ordered Cd₀.₂₅Zn₀.₇₅S₀.₇₅Te₀.₁₂₅Se₀.₁₂₅ in Pm was studied in PET-OMat-S (machine-learned potential), where its formation energy equals -0.68 eV per atom.
The (11-20) surface of VMoN2 in P-6m2 (6.9 Å film) was studied in DFT-PBE, where its work function equals 3.83 eV.
The (100) face of ZrSiTe in P4/nmm (d_slab = 9.2 Å) was studied in DFT-PBE (remark: doubtful: it includes the strain energy of another functional's geometry), where its surface energy equals 1.40 J/m².
Experimentally, AlCu (C2/m) has a formation enthalpy of -9.8 kcal/mol, or -0.212 eV/atom (298 K). eta2-AlCu was studied in DFT-r2SCAN (remark: doubtful: it includes the strain energy of another functional's geometry), where its formation energy equals -0.24 eV per atom.
Within DFT (LDA), the (010) face of RuWO₅ in Amm2 (d_slab = 9.8 Å) is found to have a density of states within about 0.2 eV of the Fermi level of 0.312 states/eV per atom.
The point defect Va_O× (next to 1 Mo) in ordered W₀.₅Mo₀.₅O₃ in P4mm (32 atoms/cell) was studied in DFT-HSE06, where its theoretical widest gap near the Fermi level equals 1.100 eV and its theoretical gap between filled and empty levels equals 0.000 eV.
Ge₂BiSbTe₅ in Cm was studied in DFT-PBE, where its shortest distance between two atoms equals 2.731 Å.
NbMoSe₄ in P6̄m2 was studied in DFT-PBEsol (remark: doubtful), where its density of states within about 0.4 eV of the Fermi level equals 0.397 states/eV per atom.
Within PET-OMat-S (machine-learned potential), ordered Sn₀.₂₅Ge₀.₅Si₀.₂₅ in I2₁2₁2₁ is found to have a formation energy of 0.07 eV per atom.
The (001) face of ZrTa₂C₃ in Immm (d_slab = 4.8 Å) was studied in AM05 (remark: doubtful: it includes the strain energy of another functional's geometry), where its surface energy equals 4.20 J/m².
Experimentally, bulk Si (Fd-3m) has a smallest direct gap of 3.5 eV (single crystal, approximate). The (0001) face of 2H-Si (H-capped slab of thickness 6.3 Å) was studied in GLLB-SC, where its theoretical smallest direct gap equals 2.627 eV.
InGa₅P₃SbAs₂ in Pm was studied in PBE+SOC (remark: doubtful: it includes the strain energy of another functional's geometry), where its formation energy equals -0.28 eV per atom.
Within DFT-PBE, Zr substituting for La in LaBi2 in Cmce (1 in 8) (remark: doubtful: it includes the strain energy of another functional's geometry) is found to have a substitution energy of 1.81 eV.
Within PET-OMAD-S (machine-learned potential), the (0001) face of WRu₃ in P6₃/mmc (d_slab = 4.3 Å) is found to have a surface energy of 2.61 J/m².
The (112̄0) face of CoAuIn₂Al₂ in R3̄m (d_slab = 6.3 Å) was studied in DFT-PBE, where its mean distance to the nearest neighbour equals 2.513 Å, its distance between the film's outermost nuclei equals 4.859 Å and its shortest distance between two atoms equals 2.347 Å.
The (010) face of ordered Hf₀.₅Ti₀.₅Si in Pmc2₁ (d_slab = 10.2 Å) was studied in DFT-PBE (remark: doubtful: it includes the strain energy of another functional's geometry), where its surface energy equals 2.41 J/m².
Within DFT-PBE, the (111) face of antifluorite Rb₂Se (d_slab = 18.4 Å) is found to have an ionization energy of 3.02 eV.
Within DFT-PBEsol, the (010) face of SnGe₂Te₃ in Cm (d_slab = 6.4 Å) is found to have an ionization energy of 4.64 eV.
Within DFT-PBEsol, the point defect Va_Li× (site 2 of 2) in ordered LiTa₀.₅Nb₀.₅O₃ in R3 (40 atoms/cell) is found to have a mean outward shift of the defect site's first shell of neighbours of 0.084 Å and a largest shift of a host atom of 0.143 Å.
Within DFT-r2SCAN, the point defect Va_Zn× (site 2 of 2) in Mg₄Zn₃O₇ in C2/m (56 atoms/cell) (remark: doubtful: the moment doesn't fit the electron count, so bands are partly filled on this k-mesh) is found to have a net spin moment of the cell of 0.667 μB and a largest spin moment on one atom of 0.137 μB.
Within DFT (LDA), a nanosheet of ordered TiSTe₀.₇₅Se₀.₂₅ (remark: doubtful) is found to have a work function of 5.31 eV.
Within SCAN, a (0001) film of Tl (about 14 Å thick) is found to have a work function of 3.60 eV.
Measurements on bulk Ga2O3 (β, monoclinic, C2/m) find a smallest direct gap of 4.76 eV. The (100) face of monoclinic Ga₂O₃ (d_slab = 6.0 Å) was studied in DFT-PBE, where its theoretical smallest direct gap equals 2.226 eV.
The (100) face of TiWO₅ in Pmn2₁ (d_slab = 3.8 Å) was studied in DFT-PBE (remark: doubtful: it includes the strain energy of another functional's geometry), where its surface energy equals 0.43 J/m².
Within B3LYP, CsLuAsBr in P6̄m2 is found to have a theoretical widest gap near the Fermi level of 2.087 eV and a theoretical gap between filled and empty levels of 2.087 eV.
HfSiZrTiO8 in Pmm2 was studied in vdW-DF-cx, where its formation energy equals -3.24 eV per atom.
The (112̄0) face of PbSnSTe in R3m (d_slab = 6.6 Å) was studied in DFT-PBE, where its ionization energy equals 4.44 eV.
L11 PtAg in R-3m was studied in DFT-r2SCAN, where its lattice constant a equals 2.797 Å and its lattice constant c equals 14.22 Å.
Within PET-OMat-S (machine-learned potential), Hf2ZrC3 in P-3m1 is found to have a formation energy of -0.98 eV per atom.
The (010) face of ordered W₀.₅Mo₀.₅Si₂ in Pmmn (d_slab = 7.9 Å) was studied in DFT-PBE, where its work function equals 4.48 eV.
The (112̄0) face of L11 PtCo (d_slab = 6.8 Å) was studied in MACE-MPA-0 (machine-learned potential), where its surface energy equals 2.05 J/m².
The (010) surface of InGa2Al3As6 in Cm (18.3 Å film) was studied in HSE06@PBE, where its theoretical smallest direct gap equals 1.750 eV.